Relaxed structures from a DFT study of IrF6 adsorbed on Ir(111) precovered with 5.8 F per nm²

They can include metastable forms and reference structures, such as a clean host or a free molecule. Learned potentials proposed many of the starting structures, and made any amorphous part.

A slab (F12Ir97, net moment 1.5 μB), relaxed in rev-vdW-DF2 with the first 64 atoms held:
109
Lattice="10.9144 0 0 -5.4572 9.4522 0 0 0 27.5" pbc="T T F"
Ir 1.364 0.788 6
Ir 4.093 0.788 6
Ir 6.822 0.788 6
Ir 9.55 0.788 6
Ir 0 3.151 6
Ir 2.729 3.151 6
Ir 5.457 3.151 6
Ir 8.186 3.151 6
Ir -1.364 5.514 6
Ir 1.364 5.514 6
Ir 4.093 5.514 6
Ir 6.822 5.514 6
Ir -2.729 7.877 6
Ir 0 7.877 6
Ir 2.729 7.877 6
Ir 5.457 7.877 6
Ir 0 0 8.228
Ir 2.729 0 8.228
Ir 5.457 0 8.228
Ir 8.186 0 8.228
Ir -1.364 2.363 8.228
Ir 1.364 2.363 8.228
Ir 4.093 2.363 8.228
Ir 6.822 2.363 8.228
Ir -2.729 4.726 8.228
Ir 0 4.726 8.228
Ir 2.729 4.726 8.228
Ir 5.457 4.726 8.228
Ir -4.093 7.089 8.228
Ir -1.364 7.089 8.228
Ir 1.364 7.089 8.228
Ir 4.093 7.089 8.228
Ir 0 1.575 10.456
Ir 2.729 1.575 10.456
Ir 5.457 1.575 10.456
Ir 8.186 1.575 10.456
Ir -1.364 3.938 10.456
Ir 1.364 3.938 10.456
Ir 4.093 3.938 10.456
Ir 6.822 3.938 10.456
Ir -2.729 6.301 10.456
Ir 0 6.301 10.456
Ir 2.729 6.301 10.456
Ir 5.457 6.301 10.456
Ir -4.093 8.665 10.456
Ir -1.364 8.665 10.456
Ir 1.364 8.665 10.456
Ir 4.093 8.665 10.456
Ir 1.364 0.788 12.684
Ir 4.093 0.788 12.684
Ir 6.822 0.788 12.684
Ir 9.55 0.788 12.684
Ir 0 3.151 12.684
Ir 2.729 3.151 12.684
Ir 5.457 3.151 12.684
Ir 8.186 3.151 12.684
Ir -1.364 5.514 12.684
Ir 1.364 5.514 12.684
Ir 4.093 5.514 12.684
Ir 6.822 5.514 12.684
Ir -2.729 7.877 12.684
Ir 0 7.877 12.684
Ir 2.729 7.877 12.684
Ir 5.457 7.877 12.684
Ir 0.006 0.011 14.889
Ir 2.734 0.009 14.888
Ir 5.459 0.001 14.865
Ir 8.189 0.001 14.862
Ir -1.348 2.381 14.926
Ir 1.367 2.364 14.924
Ir 4.09 2.376 14.925
Ir 6.826 2.388 14.902
Ir 2.736 4.705 14.934
Ir -1.366 7.062 14.93
Ir 1.352 7.067 14.897
Ir 4.114 7.071 14.897
Ir 6.831 7.061 14.929
Ir -2.723 4.722 14.97
Ir 0.001 4.723 14.962
Ir 5.463 4.723 14.965
Ir 2.73 6.34 17.047
Ir -4.088 8.675 17.039
Ir -1.345 8.688 17.047
Ir 4.07 8.674 17.045
Ir -0.003 1.525 17.101
Ir 2.761 1.53 17.105
Ir 5.488 1.515 17.052
Ir 8.182 1.514 17.052
Ir -1.357 3.905 17.111
Ir 1.384 3.937 17.109
Ir 4.097 3.924 17.107
Ir 6.827 3.888 17.114
Ir -2.724 6.334 17.111
Ir 0.034 6.333 17.112
Ir 5.436 6.34 17.11
Ir 1.378 8.677 17.052
F 6.825 3.824 19.022
F -1.355 3.876 19.019
F 4.09 3.912 19.023
F -2.722 6.386 19.02
F 0.086 6.379 19.035
F 5.392 6.406 19.029
F 0.002 1.466 19.23
F 2.757 1.467 19.237
F 1.387 3.91 19.2
Ir 1.377 2.312 20.413
F 1.372 0.758 21.459
F 0.038 3.086 21.454
F 2.714 3.086 21.459
